First-principles data

crystal; space group; system; functional; mean radial shift ⟨Δr⟩ of the defect's first neighbours (negative if inward) [Å]; largest displacement of a host atom [Å]
B2 RuAl; -; neutral Al antisite on the Ru site, 32-atom cell; r²SCAN; 0.109; 0.109
trigonal Mg₈S₇Se; P3m1, trigonal; neutral Mg monovacancy (site 7 of 8), 48-atom cell; GGA-PBE; 0.129; 0.143
trigonal BeMg₂S₂Se; P3m1, trigonal; neutral Mg antisite on the Be site, 24-atom cell; r²SCAN; 0.202; 0.240
monoclinic Ga₇AlP₆Sb₂; Pm, monoclinic; neutral Sb antisite on the Ga site (site 6 of 7), 32-atom cell; GGA-PBEsol; 0.276; 0.343
trigonal AlB₂P₃; P3m1, trigonal; neutral Al monovacancy, 24-atom cell; GGA-PBE; -0.274; 0.373
hexagonal TlBi₂; P6/mmm, hexagonal; neutral Bi antisite on the Tl site, 36-atom cell; GGA-PBE; -0.016; 0.030
monoclinic Hf₂WTiC₄; C2/m, monoclinic; neutral W monovacancy, 32-atom cell; GGA-PBE; 0.092; 0.123
trigonal Hg₂ZnS₃; P3m1, trigonal; neutral Zn monovacancy, 24-atom cell; GGA-PBE; 0.016; 0.160
InGa3As2Sb2; Amm2; neutral Sb-on-As antisite, 32-atom cell; GGA-PBE; 0.126; 0.135
TaNbAl6; Cmmm; neutral Al vacancy (site 1 of 3), under -0.75% of biaxial strain in the (010) plane ({001} on the underlying tetragonal axes), 32-atom cell; GGA-PBEsol; -0.030; 0.060
ScAlN2; R-3m; neutral N vacancy (next to 6 Sc), 32-atom cell; r²SCAN; 0.042; 0.043
tetragonal WMoGeSi₃; P4mm, tetragonal; neutral Si monovacancy (next to 1 Ge, 4 Mo, 4 Si and 1 W), 24-atom cell; GGA-PBEsol; -0.027; 0.170
orthorhombic Zn₃SeTe₂; Cmc2₁, orthorhombic; neutral Te antisite on the Se site, 24-atom cell; GGA-PBE; 0.124; 0.146
trigonal WMo₃SSe₇; P3m1, trigonal; neutral W antisite on the Se site (site 5 of 7), 36-atom cell; rev-vdW-DF2; -0.124; 0.132
orthorhombic SrCaSi; Pnma, orthorhombic; neutral Si monovacancy, 24-atom cell; r²SCAN; 0.056; 0.164
InGa3S4; P3m1; neutral S vacancy (site 2 of 4), 32-atom cell; PBE+D3(BJ); -0.152; 0.153
monoclinic ZrTiPd₂Si₄; Pm, monoclinic; neutral Si monovacancy (site 2 of 4), 32-atom cell; GGA-PBEsol; -0.071; 0.464
hexagonal NaCuAs; P6₃/mmc, hexagonal; neutral Cu monovacancy, 24-atom cell; r²SCAN; 0.188; 0.188
cubic In₂Mn₂O₇; Fd-3m, cubic; neutral Mn monovacancy, 44-atom cell; GGA-PBEsol; 0.315; 0.532
Mo3ReS8; Pmm2; neutral S vacancy (site 2 of 4), 24-atom cell; PBE+D3(BJ); -0.048; 0.149
C15 NbCr₂; Fd-3m, cubic; neutral Nb antisite on the Cr site, 24-atom cell; GGA-PBEsol; 0.078; 0.078
monoclinic Sn₂Si₄C₅Ge; Pm, monoclinic; neutral Sn monovacancy (site 2 of 2), 24-atom cell; GGA-PBE; 0.255; 0.828
wurtzite MgO; P63mc; neutral O vacancy, 48-atom cell; r²SCAN; 0.005; 0.033
trigonal Hf₂ZrS₃Se₃; P3m1, trigonal; neutral Hf antisite on the Zr site, 36-atom cell; r²SCAN+D3(BJ); -0.022; 0.031
hexagonal MoVTe₄; P-6m2, hexagonal; neutral vanadium monovacancy, 24-atom cell; rev-vdW-DF2; 0.030; 0.050
pyrite PdSe₂; -; neutral Se monovacancy, 24-atom cell; GGA-PBEsol; -0.003; 0.210
monoclinic In₂GeSiO₇; Cm, monoclinic; neutral O monovacancy (site 4 of 5), 33-atom cell; GGA-PBEsol; -0.141; 0.192
orthorhombic BN; Cmc2₁, orthorhombic; neutral B monovacancy, under +1% of biaxial strain in the (11-20) plane, 32-atom cell; GGA-PBEsol; 0.150; 0.160
trigonal TaTi₃N₄; P-3m1, trigonal; neutral Ta antisite on the Ti site (site 1 of 2), 32-atom cell; GGA-PBE; 0.003; 0.053
rhombohedral CdSnF₆; R-3, rhombohedral; neutral Sn antisite on the Cd site, 32-atom cell; GGA-PBE; 0.098; 0.156
Mg2Ti3O8; P63mc; neutral O vacancy (next to 1 Mg and 3 Ti), 26-atom cell; GGA-PBEsol; -0.013; 0.145
trigonal In₄TeSe₂S; P3m1, trigonal; neutral Se antisite on the In site (site 3 of 4), 32-atom cell; PBE+D3(BJ); 0.219; 1.552